DFT results

cubic Ni-V compound NiV2 (space group Fm-3m)
functional: PBEsol
E_f: 0.5 eV per atom